| Formula | Space group | Functional | Electronic density of states near the Fermi level (within about 0.4 eV) [states/eV per atom] |
|---|---|---|---|
| In₄Ti₁₅ScC₈P₄ | P3m1 | HISS | 0.344 |